First-principles data

Q: What does HSE06 give for V_Si close to the interface between nitrided SiO2 and the polar faces of 4H-SiC (3.2 Å into 4H-SiC from interface 1, Si face (0001) of 4H-SiC against nitrided SiO2) (remark: one site in one model; a metastable level; the defect moves or rebonds away from this site; a broken-symmetry spin state; this method missed its lab check)?
A: The ε(0/-1) − E_VBM, 4H-SiC is 2.21 eV.